We ran DFT-r2SCAN on hexagonal zirconium rhodium phosphide (Zr6RhP2) (P-62m) and found that its volume-specific absorption cross-section σ_abs/V of a small sphere in H₂O (400–700 nm) is 15 μm²/μm³ and its volume-specific absorption cross-section σ_abs/V of a small sphere in H₂O (700–1350 nm) is 4.0 μm²/μm³.

We ran DFT-r2SCAN on tetragonal ScNbPd14 intermetallic (P4/mmm) and found that its volume-specific absorption cross-section σ_abs/V of a small sphere in H₂O (400–700 nm) is 12 μm²/μm³ and its volume-specific absorption cross-section σ_abs/V of a small sphere in H₂O (700–1350 nm) is 3.9 μm²/μm³.

When orthorhombic YScNi2 intermetallic (Amm2) is calculated with DFT-r2SCAN, the volume-specific absorption cross-section σ_abs/V of a small sphere in H₂O (400–700 nm) is 17 μm²/μm³ and the volume-specific absorption cross-section σ_abs/V of a small sphere in H₂O (700–1350 nm) is 5.1 μm²/μm³.

When cubic strontium arsenide (Sr4As3) (I-43d) is calculated with r2SCAN+rVV10, the volume-specific absorption cross-section σ_abs/V of a small sphere in H₂O (400–700 nm) is 3.7 μm²/μm³ and the volume-specific absorption cross-section σ_abs/V of a small sphere in H₂O (700–1350 nm) is 13 μm²/μm³.

When tetragonal AlGaCu4TiSc (P4/mmm) is calculated with DFT-r2SCAN, the volume-specific absorption cross-section σ_abs/V of a small sphere in H₂O (400–700 nm) is 14 μm²/μm³ and the volume-specific absorption cross-section σ_abs/V of a small sphere in H₂O (700–1350 nm) is 6.5 μm²/μm³.

When orthorhombic Mg2Pt5In intermetallic (Pbam) is calculated with DFT-r2SCAN, the volume-specific absorption cross-section σ_abs/V of a small sphere in H₂O (400–700 nm) is 14 μm²/μm³ and the volume-specific absorption cross-section σ_abs/V of a small sphere in H₂O (700–1350 nm) is 3.2 μm²/μm³.

We ran DFT-r2SCAN on tetragonal Ni4Pd5 intermetallic (I4/mmm) and found that its volume-specific absorption cross-section σ_abs/V of a small sphere in H₂O (400–700 nm) is 16 μm²/μm³ and its volume-specific absorption cross-section σ_abs/V of a small sphere in H₂O (700–1350 nm) is 3.1 μm²/μm³.

We ran DFT-r2SCAN on tetragonal lanthanum nickel arsenide (La2Ni3As4) (P-4m2) and found that its volume-specific absorption cross-section σ_abs/V of a small sphere in H₂O (400–700 nm) is 17 μm²/μm³ and its volume-specific absorption cross-section σ_abs/V of a small sphere in H₂O (700–1350 nm) is 6.6 μm²/μm³.

We ran DFT-r2SCAN on CaPdAlGe2 (I-4m2) and found that its volume-specific absorption cross-section σ_abs/V of a small sphere in H₂O (400–700 nm) is 12 μm²/μm³ and its volume-specific absorption cross-section σ_abs/V of a small sphere in H₂O (700–1350 nm) is 7.5 μm²/μm³.

We ran DFT-r2SCAN on tetragonal Co2YGeB (I4mm) and found that its volume-specific absorption cross-section σ_abs/V of a small sphere in H₂O (400–700 nm) is 16 μm²/μm³ and its volume-specific absorption cross-section σ_abs/V of a small sphere in H₂O (700–1350 nm) is 6.9 μm²/μm³.

We ran r2SCAN+rVV10 on hexagonal barium copper gold phosphide (Ba2CuAuP2) (P-6m2) and found that its volume-specific absorption cross-section σ_abs/V of a small sphere in H₂O (400–700 nm) is 13 μm²/μm³ and its volume-specific absorption cross-section σ_abs/V of a small sphere in H₂O (700–1350 nm) is 1.9 μm²/μm³.

When monoclinic PdPt5Zn6 intermetallic (P2/m) is calculated with DFT-r2SCAN, the volume-specific absorption cross-section σ_abs/V of a small sphere in H₂O (400–700 nm) is 21 μm²/μm³ and the volume-specific absorption cross-section σ_abs/V of a small sphere in H₂O (700–1350 nm) is 5.7 μm²/μm³.